DFT results

| formula | space group | system | functional | remark | result |
|---|---|---|---|---|---|
| missing oxygen atom in amorphous In-Ga-Zn oxide with In, Ga and Zn in the atomic ratio 4:1:1 | - | mean over sites | HSE06 (relaxed in HSE06) | a learned potential made the glass; not checked against measurements; the RPA puts such levels lower in energy; leaves out sites that trap nothing, so probably too deep for the whole film; some of its traps are shallow in r2SCAN, and may ionise in a larger cell | transition level below conduction band (+2/0) -0.35 eV; transition level below conduction band (+2/0, after any downhill hop at each charge) -0.58 eV; transition level below conduction band (+2/0, with both charges kept at one site) -0.17 eV |
| the gas-phase dissociative electron attachment e⁻ + WF5(NHMe) → WF4(NHMe) + F⁻ | - | - | r2SCAN-D4//ωB97X-D3(BJ) | not checked against measurements | thermochemical threshold energy at 0 K 1.49 eV |
| amorphous HfO₂ surface bearing 6.7 OH groups per nm² | - | reaction C3H7Cl2Si* + H2O → C3H8Cl2OSi + H* at a full inhibitor layer of trichloro(propyl)silane (bound by Si(nPr)Cl3 + H* → SiC3H7Cl2* + HCl; 2.5 per nm²), 1.19 nm² cell | r2SCAN+rVV10 | one patch of a glass that a learned potential made; other bonds change too | length of the new H-O bond in the product 0.96 Å |
| gaseous Ir(EtCp)(C2H4)2 | - | name: (ethylcyclopentadienyl)bis(ethylene)iridium | ωB97M-V without VV10//ωB97X-D3(BJ) | not checked against measurements | mean static electronic polarizability 23.6 Å³ |
| rutile GeO2 | P42/mnm | vacancy of O next to a vacancy of O, in its lowest form at each charge | DD-r2SCAN | not checked against measurements | relaxation volume (charge 0) 1.5 Å³; slope of the formation energy with tensile biaxial strain in the (001) plane (charge 0) -108 meV/%; slope of the formation energy with tensile strain under uniaxial stress along [100] (charge 0) -28 meV/% |
| germanium-I | - | vanadium diffusing interstitially, path: the lowest for long-range travel, charge +2 | hybrid DFT (HSE06) | the same calculation in r2SCAN missed its lab check | migration volume (positive if pressure raises the barrier) 8.6 Å³; slope of the migration barrier with tensile biaxial strain in the (001) plane -50 meV/%; slope of the migration barrier with tensile strain under uniaxial stress along [110] (minimum over orientations) -29 meV/%; slope of the migration barrier with tensile strain under uniaxial stress along [110] (maximum over orientations) -20 meV/% |
| a 2-atom Ag cluster on monolayer WSe2 | - | lowest form found, unreacted with the surface | rev-vdW-DF2 | the same calculation in r2SCAN+rVV10 missed its lab check | binding energy per atom against isolated adatoms (positive if bound) 0.61 eV; energy to detach one atom as an isolated adatom 1.22 eV; energy per atom relative to the bulk metal 1.57 eV; binding energy per atom against free atoms (positive if bound) 1.20 eV |
| amorphous InGaZnO₄ quenched at 3 K/ps | - | O atom (bonded to 2 Ga and 1 Zn; 3.81 Å from the defect) at an O vacancy (charge 0; the missing O was bonded to 1 In, 1 Ga and 2 Zn; nearest metals Ga at 1.5 Å, Zn at 1.5 Å, In at 2.2 Å, Zn at 2.5 Å and Zn at 3.6 Å) | DFT (r2SCAN) | such values missed their lab check; a learned potential made the glass | quadrupole coupling C_Q of ¹⁷O 5.10 MHz; field-gradient asymmetry η 0.76 |
| indium gallium oxide (amorphous, 1 In per 1 Ga) | - | In atom (bonded to 5 O; 3.90 Å from the defect) at an O vacancy holding one H (charge +1; as H on metal; the missing O was bonded to 1 In and 3 Ga; nearest metals Ga at 1.8 Å, In at 2.0 Å, Ga at 2.5 Å, Ga at 2.7 Å and Ga at 3.0 Å) | DFT (r2SCAN) | such values missed their lab check, which had only other elements; a learned potential made the glass | quadrupole coupling C_Q of ¹¹⁵In 177 MHz; field-gradient asymmetry η 0.80 |
| substitutional Co on the Mo site next to S vacancy in freestanding 2H-MoS₂ monolayer | - | - | hybrid DFT (HSE06) | such sites, shapes and spins missed their lab check | distance from the Co atom to its nearest neighbour, S (charge -1) 2.20 Å; Bader charge of the Co atom (charge -1) 0.58 e; net spin moment (charge -2) 1 μB; distance from the Co atom to its nearest neighbour, S (charge -2) 2.08 Å; Bader charge of the Co atom (charge -2) 0.56 e |
| gaseous SeO2F2⁻ | - | doublet, anion of: difluorodioxoselenium | ωB97X-D3(BJ) | - | Hirshfeld charge on the Se atom 0.51 e; Hirshfeld charge on each O atom -0.43 e; Hirshfeld charge on each F atom -0.32 e; Hirshfeld spin population on the Se atom 0.35; Hirshfeld spin population on each O atom 0.15; Hirshfeld spin population on each F atom 0.17 |
| single manganese adatom on suspended monolayer WSe₂ (1H polytype) without defects | - | - | r2SCAN+rVV10 | not checked against measurements; assumes that the spin changes freely | barrier to pass through the sheet from where it lands 1.02 eV |
| a-InGaZnO (In:Ga:Zn = 5:1:3) | - | O atom (of a hydroxyl; neighbours Zn at 1.91 Å (which has 4 O), Zn at 1.97 Å (4 O), Zn at 2.12 Å (5 O); H at 1.007 Å; 1.01 Å from the defect) at interstitial H (charge -1; as a hydroxyl; nearest metals Zn at 2.5 Å, Zn at 2.6 Å, Zn at 2.6 Å, In at 2.9 Å and In at 2.9 Å) | r2SCAN ΔSCF | a learned potential made the glass; metals trap two of the electrons, and in HSE06 such forms are almost never as stable as charge +1; includes a lasting rearrangement of the glass; without the cell's charged background, about 0.2 eV higher per unit of positive charge | core-level O 1s binding-energy shift (relative to its element's mean in the defect-free film) 0.93 eV |
| the reaction PH2* → PH* + H* on Rh(111) | - | - | harmonic transition-state theory on r2SCAN+rVV10//rev-vdW-DF2 | the same calculation in rev-vdW-DF2 missed its lab check on barriers; the saddle is mainly another motion than the bond's breaking; the slab's lower magnetic state isn't used | log10 of the forward rate constant in s⁻¹ (200 °C) 12.6; log10 of the forward rate constant in s⁻¹ (300 °C) 12.6; log10 of the forward rate constant in s⁻¹ (400 °C) 12.6; log10 of the backward rate constant in s⁻¹ (300 °C, per site at unit coverages) 5.3 |
| (0001)-oriented 4H-SiC with all top-layer Si atoms capped 1:1 by H | - | O atom (in ClMoO2; bonded to Mo; one of 2 alike) of the adsorbed product of the step Si-H* + MoO2Cl2 → Si-MoO2Cl* + HCl, coverage 1.02 per nm² | r2SCAN ΔSCF on r2SCAN+rVV10 geometries | not checked against measurements; the product may have lower forms; less sure, as electrons probably drifted into a level that the hole pulls down | core-level O 1s binding-energy shift (relative to O bonded to Mo in gaseous MoO2Cl2) -2.13 eV; final-state (screening) part of the O 1s shift (relative to O bonded to Mo in gaseous MoO2Cl2) -1.71 eV |
| amorphous Al₂O₃ surface bearing 7.2 OH groups per nm² | - | reaction [CHO2]* + MoO2Cl2 → Cl* + [CHO2]MoO2Cl* at a full inhibitor layer of HCOOH (bound by HCOOH + OH* → CHO2* + H2O; 4.5 per nm²), less one molecule per cell,, 1.11 nm² cell, gas at 10 Pa | transition-state theory on rev-vdW-DF2//r2SCAN+rVV10 | not checked against measurements; one patch of a glass that a learned potential made; other bonds change too; the slab has a lower form; with estimated vibrations | log10 of the rate constant of the reaction from the adsorbed state in s⁻¹ (400 °C) 5.8 |
| pair of neutral Br and Y atoms in vacuum | - | lowest electronic state found | scalar-relativistic r2SCAN | - | energy of the next electron configuration found above the lowest (2.2 Å apart) 0.24 eV |
| a-InGaZnO (In:Ga:Zn = 5:1:6) | - | Zn atom (bonded to 4 O; 3.84 Å from the defect) at an O vacancy holding two H (charge 0; as two H on metals; the missing O was bonded to 2 In and 1 Ga; nearest metals Ga at 1.8 Å, In at 2.1 Å, Zn at 3.0 Å, In at 3.2 Å and Zn at 3.4 Å) | DFT (r2SCAN) | such values missed their lab check; a learned potential made the glass; includes a lasting rearrangement of the glass; the sign means little, as η is near 1 | quadrupole coupling C_Q of ⁶⁷Zn 13.9 MHz; field-gradient asymmetry η 0.90 |
| Si-terminated hexagonal MoSi₂(101̄1) with an adsorbed layer of CHC | - | 1.07 nm² cell | rev-vdW-DF2 | the surface itself rearranges | work function (14.1 per nm²) 3.22 eV; mean Bader charge per adsorbate (14.1 per nm²) -1.85 e |
| Si substituting for Ni at the coincidence interface of NiAl(110) with two sheets of graphene | - | one solute atom per 1.04 nm², matched at 9:20 surface cells, rotated by 30°, graphene strained by 0.8% and -1.2% | r2SCAN+rVV10 | the same calculation in r2SCAN missed its lab check; an idealized interface, with no sites tried inside the graphene; a lower, rearranged form isn't counted | Rice-Wang change in the work of separation per solute atom (negative if embrittling) (solute on the NiAl fracture surface) 0.00 eV; change in the work of separation per area (solute on the NiAl fracture surface) 0.00 J/m² |
| the gas-phase dissociative ionization e⁻ + AcOH → CH3CO⁺ + OH + 2 e⁻ | - | parent molecule: acetic acid | B2GP-PLYP-D3(BJ)//ωB97X-D3(BJ) | this method's mean absolute error is over its lab check's limit | thermochemical threshold energy at 0 K 11.49 eV |
| gas-phase electron–AsCl₂(NCO) collision process yielding the AsCl(NCO)⁺ fragment ion, a neutral Cl atom and 2 free electrons | - | - | ωB97M-V//ωB97X-D3(BJ) | not checked against measurements | thermochemical threshold energy at 0 K 11.49 eV |
| cubic iridium | Fm3̄m | free-standing 0.68 nm thick (110) film, 5 atomic layers, with 9.5 N atoms/nm² adsorbed in an ordered layer on the top face | DFT (r2SCAN) | the adsorbed layer is unstable against desorbing as molecules | relaxed interlayer spacing (layers 1 and 2 from the top) 1.266 Å; relaxed interlayer spacing (layers 2 and 3 from the top) 1.438 Å; relaxed interlayer spacing (layers 3 and 4 from the top) 1.388 Å |
| β-Si₃N₄(0001) termination carrying 6.0 NH₂ + 6.0 NH per nm² | - | N atom (in C6H23HfN6Ti; bonded to 2 C and Ti; one of 3 alike) of the adsorbed product of the step Hf-N-H* + Ti(NMe2)4 → Hf-N-Ti(NMe2)3* + HNMe2 (earlier: HfCl4 binds at N-H and loses Cl as HCl, then NH3 replaces the grafted group's Cl with NH2, releasing HCl (three times)), coverage 0.67 per nm² | r2SCAN on r2SCAN+rVV10 geometries | the product may have lower forms | Bader charge of N (ground state) -1.25 e; Bader charge of N (with the core hole, counting its charge) -1.19 e; adsorbate's gain of Bader electrons with the core hole (which overstates the charge transfer) 0.14; range of the initial-state N 1s shifts over the like atoms (highest less lowest) 0.26 eV |